Formula & System & Method & Remark & ε(+1/0) − E$_{VBM}$, a-ZrO$_2$ [eV] \\
\hline
H_i point defect near the interface of a-ZrO$_2$ on a-Al$_2$O$_3$ & 3.3 Å from interface 1 in a-ZrO$_2$, bonded to 1 O for q = +1 and to 2 Zr for q = -1 & r2SCAN & one site in one model; one charge is only metastable; the glass itself may hold the carrier; the same calculation in HSE06 missed its lab check & 4.83 \\